| Compound | System | Functional | Remark | net charge on Al from ground-state IAO population analysis [e] |
|---|---|---|---|---|
| Si₃N₄ on polar Al₀.₂₅Ga₀.₇₅N surfaces | Al atom (bonded to 4 N at 1.85 to 1.92 Å; 0.8 Å into the Al0.25Ga0.75N from the interface at the metal face (0001) of Al0.25Ga0.75N) in a stack | HSE06 | one small model of the interface | 1.08 |
| amorphous Al2O3 on β-Ga2O3(-201) | Al atom (bonded to 6 O at 1.83 to 2.06 Å; 2.2 Å into the amorphous Al2O3 from the interface) in a stack | HSE06 | one small model of the interface; the glass has partly ordered | 1.26 |
| all-amorphous ZrO₂-on-Al₂O₃ stack | Al atom (bonded to 5 O at 1.81 to 1.98 Å; 5.6 Å into the amorphous Al2O3 from the interface) in a stack | HSE06 | one small model of the interface | 1.32 |
| Al₂O₃ film on (0001)-oriented 4H-SiC | Al atom (bonded to 4 O at 1.76 to 1.80 Å; 4.5 Å into the amorphous Al2O3 from the interface at the Si face (0001) of 4H-SiC) in a stack | HSE06 | one small model of the interface | 1.32 |
| pseudomorphic Al0.5Ga0.5N on GaN(0001) | Al atom (bonded to 4 N at 1.90 to 1.91 Å; 1.0 Å into the Al0.5Ga0.5N from the interface at the N face (000-1) of GaN) in a stack | HSE06 | one small model of the interface; the alloy is an ordered stand-in | 1.08 |
| fully strained In₀.₅Al₀.₅As on (001) In₀.₅Ga₀.₅As | Al atom (bonded to 4 As at 2.48 Å; 6.6 Å into the In0.5Al0.5As from the interface) in a stack | HSE06 | one small model of the interface; the alloy is an ordered stand-in | 0.34 |
| all-amorphous HfO₂-on-Al₂O₃ stack | Al atom (bonded to 5 O at 1.83 to 1.96 Å; 1.6 Å from the defect's centre; 0.1 Å into the amorphous HfO2 from the interface) at an O vacancy (charge +2; 1.7 Å into the amorphous HfO2 from the interface) in a stack | HSE06 | one small model of the interface; includes a wider rearrangement of the stack | 1.27 |
| amorphous Al2O3 on monolayer WSe2 | Al atom (bonded to 4 O at 1.69 to 1.87 Å; 2.0 Å into the amorphous Al2O3 from the interface) in a stack | HSE06 on HSE06+D3(BJ) geometries | one small model of the interface | 1.30 |
| Al₂O₃ on the In-terminated (001) face of InP | Al atom (bonded to 5 O at 1.73 to 1.92 Å; 3.5 Å into the amorphous Al2O3 from the interface) in a stack | HSE06 | one small model of the interface | 1.32 |